Computed values

Cd4MgHgBe2Te8 [No. 44], shear strain of +1.2% between the [001] and [010] directions by PBEsol → hole mass (harmonic mean over directions) 0.200 m_e, energy relative to the unstrained cell 0.321 meV/atom, shear stress 0.278 GPa
Ca3VN3 [No. 63] by HSE06 → calculated smallest direct gap 1.953 eV
PbO [No. 216] by optB88-vdW → energy of formation -1.08 eV per atom [lab value: PbO (phase not stated): formation enthalpy -52.5 kcal/mol (298 K)]
YPd5Se [No. 123] by LDA (remark: doubtful: it includes the strain energy of another functional's geometry) → energy of formation -0.58 eV per atom
cubic BaZrO3 [Pm-3m], -2% biaxial strain in the (110) plane by vdW-DF-C09 → hole mass (harmonic mean over directions) 1.206 m_e, energy relative to the unstrained cell 12.62 meV/atom, mean in-plane stress, positive in tension -7.114 GPa
tetragonal ZrO2, shear strain of +1.5% between the [100] and [001] directions by r2SCAN (remark: doubtful) → hole mass (harmonic mean over directions) 1.529 m_e
Hf2ZrPbO8 [No. 111] by PBEsol → mean electron mass 0.89 electron masses
NaCd2GaO4 [No. 121] by HSE06 → volume 14.8 Å³ per atom
FrCu3S2 [P-3m1] by r2SCAN → elastic Debye temperature 145.9 K
SnHgS2 [No. 164] by HSE06 → calculated smallest direct gap 0.966 eV
β-Cr2N [P-31m], -1.6% uniaxial strain along [0001] by PBEsol+DMFT → largest lasting moment of a d shell in the paramagnet 0.461 μB, largest instantaneous moment of a d shell 2.068 μB, mass enhancement of the quasiparticles 1.547
C12H6S6 [No. 15], lattice parameters set to C12H6Se6 values by PBEsol+D3(BJ) → mean electron mass 3.63 electron masses
In3O [R-3c] by MACE-MPA-0 (machine-learned potential) → volume 21.8 Å³ per atom
NaAc2FeSe6 [No. 225] by LDA → net moment 0.24 μB per atom
Na3VTe4 [No. 217] by PET-OMAD-S (machine-learned potential) → lowest optical phonon at the zone centre (negative if imaginary) 46.61 cm⁻¹
Pt2AgCu4 [No. 160] by r2SCAN → lattice constant a 2.703 Å, lattice constant c 45.20 Å, density 13.10 g/cm³, mean distance to the nearest neighbour 2.572 Å
Mo3PtB4 [No. 47], +1.5% uniaxial strain parallel to [100] by rSCAN → density of states within about 0.2 eV of the Fermi level 0.455 states/eV per atom
CuRh5Al9 [No. 146], under 3 GPa pressure by LDA → density of states within about 0.4 eV of the Fermi level 0.427 states/eV per atom
HfTiPd2Ni2Al2 [No. 31], ε_biax = +1% in the (001) plane by r2SCAN → volume 14.5 Å³ per atom
Cs2ZnCdAs2 [No. 115] by PET-OMat-S (machine-learned potential) → volume 32.2 Å³ per atom
ScRh2Ga [Cmcm] by r2SCAN (remark: doubtful: it includes the strain energy of another functional's geometry) → energy of formation -0.84 eV per atom
PbCd2SeTe2 [No. 156], under 2 GPa pressure by SCAN+rVV10 → mean electron mass 0.65 electron masses
LaTiAl2O6 [No. 164], lattice parameters set to LaLuAl2O6 values by HSE06 → largest spin moment on one atom 0.921 μB
Ir2CoPt [P4mm], spins parallel by rVV10 → net moment 0.39 μB per atom